When the reaction [C2H3O2]* + HfCp(NMe2)3 → NMe2* + [C2H3O2]Hf(C5H5)(NMe2)2* (HfCp(NMe2)3 = (cyclopentadienyl)tris(dimethylamido)hafnium) at a full inhibitor layer of acetic acid (bound by AcOH → C2H3O2* + ½ H2; 7.6 per nm²) on bare Ru(0001) slab (1.57 nm² cell) is calculated with optB88-vdW//r2SCAN+rVV10 (remark: not checked against measurements; from a constrained structure, not a true saddle), the ETS − E(separated reactants) is 5.45 eV and the Ea from the adsorbed state is 6.23 eV.
When Co migration by the vacancy mechanism in Rh in Fm-3m (on Rh's site, paired with a vacancy of Rh) is calculated with PBEsol on r2SCAN geometries (remark: the same calculation in r2SCAN missed its lab check on differences between solutes), the activation energy of diffusion with equilibrium vacancies is 3.92 eV and the activation energy for diffusion with a frozen-in vacancy concentration is 1.75 eV.
When the gas-phase oxidative addition Ni(PF3)3 + HCl → NiHCl(PF3)3 is calculated with ωB97X-D3(BJ), the entropy of the singlet transition state relative to the separated reactants at 298 K and 1 bar is -145.7 J/(mol K) and the ZPVE term in the enthalpy barrier for the singlet channel with respect to infinitely separated reactants is 2.2 kJ/mol.
We ran r2SCAN+rVV10 on Al:ZrO2, tetragonal P42/nmc, 6.25% cation-site substitution with 1.56% compensating and 3.12% additional uncompensated O-site vacancies (stress-free, one quasi-random Zr30Al2O61 cell) and found that its effective coordination number of aluminum is 4.0, its mean Al bond length is 1.827 angstrom, its effective coordination number of zirconium is 6.4, its mean Zr bond length is 2.148 angstrom, its effective coordination number of oxygen is 3.2 and its mean O bond length is 2.118 angstrom.
We ran r2SCAN + T-matrix and Boltzmann transport on an interstitial O atom (O_{i}) in GaN (charge -2, no free-carrier scattering, 1e20 defects/cm³, averaged over directions) (remark: this method missed its lab check on dopants that give free carriers; the defect's scattering is probably a little low) and found that its LTC at 300 K with the defect modelled as massless and altering only the interatomic force constants is 99.8 W m⁻¹ K⁻¹.
When an In atom (with a share of the trapped electrons; neighbours O at 2.17, 2.23, 2.24 and 2.25 Å; nearest metal Zn at 2.64 Å; 3.34 Å from the defect) at interstitial H (charge -1; as a hydroxyl; nearest metals Zn at 2.4 Å, Zn at 2.5 Å, In at 2.5 Å, In at 2.9 Å and In at 3.3 Å) in amorphous oxide with a metal composition of In:Ga:Zn = 5:1:3 is calculated with r2SCAN ΔSCF (remark: not checked against measurements; a learned potential made the glass; it may ionize in a larger cell; metals trap two of the electrons, and in HSE06 such forms are almost never as stable as charge +1; includes a lasting rearrangement of the glass; without the cell's charged background, about 0.2 eV higher per unit of positive charge), the In 3d BE shift vs. mean In BE of the defect-free film is -0.35 eV.
We ran rev-vdW-DF2//r2SCAN+rVV10 on the removal of one surface atom as H2O(g) on rearranged form of amorphous SiO2 with OH, after adsorbing 4.1 HCl per nm² (1.45 nm² cell) (remark: not checked against measurements; a rebuilt layer, which a real surface needn't reach; an upper bound; one patch of a glass that a learned potential made) and found that its energy of removal at the most favourable site found, using surface ligands where any are needed is 0.83 eV.
We ran ωB97M-V//PBE0-D3(BJ) on the gas-phase reaction Mo(NtBu)2(StBu)2 + NH3 → Mo(NtBu)2(NH2)(StBu) + tBuSH (remark: not checked against measurements; the barrier from the reactants' complex may be much higher) and found that its apparent enthalpy barrier of the single step at 298 K, relative to infinitely separated reactants is 86.5 kJ/mol, its one-step Gibbs activation energy at 298 K and 1 bar with respect to the free reactants is 132 kJ/mol, its one-step Gibbs activation energy at 500 K and 1 bar with respect to the free reactants is 163 kJ/mol and its one-step Gibbs activation energy at 700 K and 1 bar with respect to the free reactants is 193 kJ/mol.